(110)-oriented B2 AlRu surface (space group Pm-3m), 4.2 Å thick film
functional: DFT (PBE)
mean nearest-neighbour distance: 2.578 Å
geometric slab thickness excluding atomic radii: 2.117 Å
minimum nearest-neighbour distance: 2.578 Å

(010)-oriented orthorhombic nickel germanide surface (space group Pnma), 5.1 Å thick film
functional: DFT (LDA)
mean nearest-neighbour distance: 2.283 Å
geometric slab thickness excluding atomic radii: 3.333 Å
minimum nearest-neighbour distance: 2.281 Å

(10-10)-oriented trigonal Ag2In3 surface (space group P-3m1), 8.1 Å thick film
functional: DFT (PBEsol)
mean nearest-neighbour distance: 2.785 Å
geometric slab thickness excluding atomic radii: 6.440 Å
minimum nearest-neighbour distance: 2.751 Å

(110)-oriented zinc-blende gallium phosphide surface (space group F-43m), 15.6 Å thick film
functional: DFT (PBE)
mean nearest-neighbour distance: 2.368 Å
geometric slab thickness excluding atomic radii: 14.05 Å
minimum nearest-neighbour distance: 2.343 Å

anhydrite (calcium sulfate), (100) slab, 7.0 Å thick film
functional: DFT (r2SCAN)
mean nearest-neighbour distance: 1.621 Å
geometric slab thickness excluding atomic radii: 5.816 Å
minimum nearest-neighbour distance: 1.455 Å

(110)-oriented Heusler Co2MnGa surface (space group Fm-3m), 6.1 Å thick film
functional: DFT (PBE)
mean nearest-neighbour distance: 2.421 Å
geometric slab thickness excluding atomic radii: 4.327 Å
minimum nearest-neighbour distance: 2.370 Å

(101)-oriented tetragonal PtSi4 surface (space group P4/nbm), 5.4 Å thick film
functional: DFT (PBE)
mean nearest-neighbour distance: 2.413 Å
geometric slab thickness excluding atomic radii: 4.092 Å
minimum nearest-neighbour distance: 2.402 Å

orthorhombic ordered BiOBr0.5Cl0.5 (space group Imma), freestanding sheet, 2 layers thick
functional: r²SCAN+D3(BJ)
mean nearest-neighbour distance: 2.584 Å
geometric thickness (center to center of the outermost atoms): 13.67 Å
average interlayer spacing: 7.927 Å

(10-10)-oriented trigonal Sc2YN3 surface (space group P-3m1), 11.3 Å thick film
functional: DFT (PBEsol)
mean nearest-neighbour distance: 2.134 Å
geometric slab thickness excluding atomic radii: 9.775 Å
minimum nearest-neighbour distance: 1.987 Å

HfZrSe4 (space group C2/m), sheet, 2 layers
functional: PBE+D3(BJ)
mean nearest-neighbour distance: 2.672 Å
geometric thickness (center to center of the outermost atoms): 9.268 Å
average interlayer spacing: 6.081 Å

(100)-oriented orthorhombic ordered Zr0.5Ti0.5Si surface (space group Pmn21), 7.4 Å thick film
functional: DFT (PBEsol)
mean nearest-neighbour distance: 2.488 Å
geometric slab thickness excluding atomic radii: 5.705 Å
minimum nearest-neighbour distance: 2.374 Å

(010)-oriented orthorhombic Pb3Sn2Se2Te3 surface (space group Imm2), 12.5 Å thick film
functional: DFT (PBEsol)
mean nearest-neighbour distance: 2.941 Å
geometric slab thickness excluding atomic radii: 9.855 Å
minimum nearest-neighbour distance: 2.751 Å

(10-10)-oriented hexagonal MgAu2Al surface (space group P63/mmc), 11.5 Å thick film
functional: DFT (PBE)
mean nearest-neighbour distance: 2.656 Å
geometric slab thickness excluding atomic radii: 9.981 Å
minimum nearest-neighbour distance: 2.555 Å

(10-10)-oriented trigonal ordered CuIn0.5Al0.5O2 surface (space group P-3m1), 8.0 Å thick film
functional: DFT (PBEsol)
mean nearest-neighbour distance: 1.879 Å
geometric slab thickness excluding atomic radii: 7.651 Å
minimum nearest-neighbour distance: 1.826 Å

monoclinic TaMoS4 (space group C2/m), freestanding sheet, 2 layers thick
functional: PBE+D3(BJ)
mean nearest-neighbour distance: 2.423 Å
geometric thickness (center to center of the outermost atoms): 9.130 Å
average interlayer spacing: 5.986 Å

(11-20)-oriented hexagonal ordered Ta0.5Nb0.5N surface (space group P-6m2), 8.8 Å thick film
functional: DFT (LDA)
mean nearest-neighbour distance: 2.127 Å
geometric slab thickness excluding atomic radii: 7.119 Å
minimum nearest-neighbour distance: 2.022 Å

tetragonal InBi (indium bismuthide) (space group P4/nmm), (100) slab, 7.4 Å thick film
functional: DFT (PBE)
mean nearest-neighbour distance: 3.236 Å
geometric slab thickness excluding atomic radii: 4.913 Å
minimum nearest-neighbour distance: 3.169 Å

Mg3Zn2O5 (space group Immm), (010) surface, 4.3 Å film
functional: DFT (PBE)
mean nearest-neighbour distance: 2.125 Å
geometric slab thickness excluding atomic radii: 2.256 Å
minimum nearest-neighbour distance: 2.109 Å

ordered Sn0.5Ge0.5BiSbTe4, freestanding sheet
functional: DFT (PBE)
mean nearest-neighbour distance: 3.040 Å
geometric thickness (center to center of the outermost atoms): 11.13 Å
a-axis length: 4.372 Å
b: 7.598 Å
mean nearest-neighbour (NN) distance of tin for a coordination number of 6: 3.151 Å
mean nearest-neighbour (NN) distance of germanium for a coordination number of 6: 3.050 Å

CoIrCl6 (space group C2), sheet, 2 layers
functional: rev-vdW-DF2
mean nearest-neighbour distance: 2.269 Å
geometric thickness (center to center of the outermost atoms): 8.220 Å
average interlayer spacing: 5.648 Å

(100)-oriented tetragonal Co2ZrSi2 surface (space group I4/mmm), 7.4 Å thick film
functional: DFT (PBEsol)
mean nearest-neighbour distance: 2.319 Å
geometric slab thickness excluding atomic radii: 5.840 Å
minimum nearest-neighbour distance: 2.186 Å

rhombohedral PdPtSTe (space group R3m), freestanding sheet, 1-layer slab
functional: r²SCAN+D3(BJ)
mean nearest-neighbour distance: 2.460 Å
geometric thickness (center to center of the outermost atoms): 3.786 Å
a-axis length: 3.786 Å

(10-10)-oriented rhombohedral Zr3Te2S surface (space group R32), 7.4 Å thick film
functional: DFT (PBE)
mean nearest-neighbour distance: 2.694 Å
geometric slab thickness excluding atomic radii: 6.508 Å
minimum nearest-neighbour distance: 2.519 Å

(010)-oriented orthorhombic TiRuO4 surface (space group Cmmm), 10.0 Å thick film
functional: DFT (PBE)
mean nearest-neighbour distance: 1.924 Å
geometric slab thickness excluding atomic radii: 9.212 Å
minimum nearest-neighbour distance: 1.824 Å